Calculated properties

| compound | space group | system | lab value | method | remark | result |
|---|---|---|---|---|---|---|
| Ag2AlGaTe4 (silver aluminum gallium telluride) | I-4, tetragonal | - | - | PBEsol | - | longitudinal sound velocity vl (polycrystalline) 3.583 km s⁻¹; transverse elastic wave velocity in the polycrystal 1.766 km s⁻¹; Debye temperature ΘD from the average sound velocity 190.2 K |
| LuCuIn intermetallic | P-62m, hexagonal | (10-10) slab, 12.6 Å thick film | - | r²SCAN | - | work function Φ 3.59 eV |
| ThC (thorium carbide) | - | (001) slab, thickness ~8 Å, Y replacing the outermost Th atoms | - | PBEsol | - | work function Φ 2.63 eV |
| NiCo2S4 (nickel cobalt sulfide) | I41/amd, tetragonal | antimony substituting for nickel, 1/4 substitution | - | LDA | doubtful: it includes the strain energy of another functional's geometry | substitution energy E_sub 2.60 eV |
| Pd9AgSn2 intermetallic | P4/mmm, tetragonal | copper substituting for palladium (site 2 of 4), 1/18 substitution | - | mBEEF | - | electronic DOS in a window of about ±0.4 eV centered on the Fermi energy 0.658 states/eV per atom |
| Sb5Se5S2 | C2/m, monoclinic | (100) slab, 6.6 Å thick film | - | PET-OMat-S (machine-learned potential) | - | surface energy γ 0.27 J/m^2 |
| PdIn2 intermetallic | Fddd, orthorhombic | (010) slab, 9.8 Å thick film | - | r²SCAN | - | surface energy γ 0.78 J/m^2 |
| Ba2HgAsSb | P21/m, monoclinic | (010) slab, 14.1 Å thick film | - | optB88-vdW | - | E_vac − E_VBM 3.95 eV |
| Ti4SiC2Sb | P-6m2 | neutral C vacancy, 32-atom cell | - | r²SCAN | - | mean outward relaxation of the nearest neighbours around the defect 0.063 Å; maximum atomic displacement in the host lattice 0.066 Å |
| Mo2VSe6 (molybdenum vanadium selenide) | Cm, monoclinic | neutral molybdenum vacancy (site 2 of 2), 27 atoms/cell | - | r2SCAN+rVV10 | - | electronic DOS in a window of about ±0.4 eV centered on the Fermi energy 0.382 states/eV per atom; spin polarisation near the Fermi level -5.61 %; total magnetic moment per cell 0.567 Bohr magnetons; maximum local spin moment 0.628 Bohr magnetons |
| TaNbSe8 (tantalum niobium selenide) | P422, tetragonal | - | - | MS2 | - | electronic DOS in a window of about ±0.4 eV centered on the Fermi energy 0.245 states/eV per atom |
| Y2PdAu3Ga4 intermetallic | P-4m2, tetragonal | neutral gold vacancy (4-fold site), vs. pure elements, 30 atoms/cell | - | r²SCAN | - | defect formation enthalpy ΔHf 0.93 eV |
| Sc3InHf2N6 (scandium indium hafnium nitride) | Pm, monoclinic | neutral boron interstitial, 24 atoms/cell | - | r²SCAN | - | electronic DOS in a window of about ±0.4 eV centered on the Fermi energy 0.198 states/eV per atom |
| D019 Ti3In | P63/mmc, hexagonal | platinum substituting for indium, 1/6 substitution | - | r²SCAN | - | lattice parameter a 5.837 Å; c 4.795 Å; avg. dopant–NN distance (12 neighbors) 2.881 Å; ΔV/V (per-atom volumes) -1.780 % |
| MnFe14Ga intermetallic | Cmmm, orthorhombic | neutral iron vacancy (site 3 of 6), 32 atoms/cell | - | r2SCAN+rVV10 | - | electronic DOS in a window of about ±0.4 eV centered on the Fermi energy 0.731 states/eV per atom; spin polarisation near the Fermi level -56.40 %; total magnetic moment per cell 77.92 Bohr magnetons; maximum local spin moment 3.492 Bohr magnetons |
| Ti3MnCr4 intermetallic | Im-3m, cubic | - | - | MACE-MPA-0 (machine-learned potential) | - | mixing enthalpy with respect to Im-3m Ti3Cr5 and Im-3m Ti3Mn5 15.48 meV/atom; Poisson's ratio (Hill) 0.341; longitudinal sound velocity vl (polycrystalline) 5.582 km s⁻¹; transverse elastic wave velocity in the polycrystal 2.741 km s⁻¹; Debye temperature ΘD from the average sound velocity 385.3 K |
| rutile HfO2 | - | (001) slab, 8.0 Å thick film | HfO2 (phase not stated): electron affinity 2.7 eV | HSE06@PBE | - | electron affinity χ 1.66 eV |
| Y4Zn3Sn | R-3m | (10-10) surface, 7.3 Å film | - | PBEsol | - | surface energy γ 1.26 J/m^2 |
| CdSn4Te5 | I4/mmm | neutral Te vacancy (next to 1 Cd and 5 Sn), 50-atom cell | - | WC | - | electronic DOS in a window of about ±0.4 eV centered on the Fermi energy 0.193 states/eV per atom |
| HfZrCoAs (hafnium zirconium cobalt arsenide) | P21/m, monoclinic | - | - | rev-vdW-DF2 | - | electronic DOS in a window of about ±0.2 eV centered on the Fermi energy 0.754 states/eV per atom |
| fluorite-type PtAl2 | Fm-3m, cubic | (311) slab, 14.2 Å thick film | - | r2SCAN+SOC | - | work function Φ 4.43 eV |
| NbNi2Al3 | P4/mmm | (110) surface, 8.1 Å film | - | r2SCAN+rVV10 | - | electronic DOS in a window of about ±0.2 eV centered on the Fermi energy 0.609 states/eV per atom |
| Ca2Pd3 intermetallic | Cmce, orthorhombic | - | - | PET-OMat-S (machine-learned potential) | - | minimum optical phonon frequency ω_min at the Γ point (imaginary modes negative) 28.54 1/cm |
| Ni8Sb (nickel antimonide) | I4/mmm, tetragonal | (101) slab, 12.9 Å thick film | - | PBEsol | - | magnetization M 0.27 μB/atom |